{"formula": "TaSc6O12(10-11)", "sg": "R-3", "case": "film thickness 11.8 Å", "xc": "r2SCAN+rVV10", "remark": "doubtful: the cells may differ in a second way, such as a distortion that only some of them made, so their differences needn't come from the stated change", "surface energy per unit area [J/m²]": 1.56}
{"formula": "Al3Cu2Sr4(010)", "sg": "C2/m", "case": "film thickness 8.0 Å", "xc": "DFT (LDA)", "surface energy per unit area [J/m²]": 1.01}
{"formula": "Ir2ZnAl", "sg": "Fm-3m", "case": "(110) surface, 6.3 Å film", "xc": "r2SCAN+SOC", "surface energy per unit area [J/m²]": 2.26}
{"formula": "ZrGe", "sg": "Pnma", "case": "(001) surface, 5.4 Å film", "xc": "PET-MAD-S 1.6 (machine-learned potential)", "surface energy per unit area [J/m²]": 1.45}
{"formula": "Al3AgY3Ge2(10-10)", "sg": "P-62m", "case": "film thickness 6.0 Å", "xc": "DFT-r2SCAN", "surface energy per unit area [J/m²]": 1.15}
{"formula": "Cu4As", "sg": "I4/m", "case": "(110) surface, 12.3 Å film", "xc": "PBEsol+D3(BJ)", "remark": "doubtful: it includes the strain energy of another functional's geometry", "surface energy per unit area [J/m²]": 2.74}
{"formula": "In2AgNi2(0001)", "sg": "P-3m1", "case": "film thickness 10.4 Å", "xc": "PET-OMat-S (machine-learned potential)", "surface energy per unit area [J/m²]": 0.88}
{"formula": "Ga5N2P3", "sg": "Imm2", "case": "(100) surface, 5.4 Å film", "xc": "DFT-HSE06", "surface energy per unit area [J/m²]": 0.88}
{"formula": "AlLa2Si(010)", "sg": "Amm2", "case": "film thickness 4.5 Å", "xc": "PET-OMAD-S (machine-learned potential)", "surface energy per unit area [J/m²]": 0.87}
{"formula": "TaNi", "sg": "P4/nmm", "case": "(001) surface, 17.3 Å film", "xc": "MACE-MPA-0 (machine-learned potential)", "surface energy per unit area [J/m²]": 2.61}
{"formula": "Mo2W3V3(010)", "sg": "Immm", "case": "film thickness 4.4 Å", "xc": "DFT-r2SCAN", "surface energy per unit area [J/m²]": 3.17}
{"formula": "AgCuNiSn", "sg": "R-3m", "case": "(10-10) surface, 5.0 Å film", "xc": "DFT-PBEsol", "surface energy per unit area [J/m²]": 1.00}